Simulation summary

r2SCAN+rVV10 gives monoclinic Ag3ThBr2Cl6 (C2/m, #12) a Br quadrupolar coupling magnitude of 234 MHz and a highest NQR transition frequency for Br of 130 MHz.
r2SCAN meta-GGA predicts that K2Na2Gd4Nb2O13 (C2/c) has a Na quadrupolar coupling magnitude of 1.76 MHz, a highest NQR transition frequency for Na of 0.891 MHz, a Vzz(Nb) of 8.98 ×10²¹ V/m², a ηQ(Nb) of 0.92, a Nb quadrupolar coupling magnitude of 69.5 MHz and a highest NQR transition frequency for Nb of 10.8 MHz.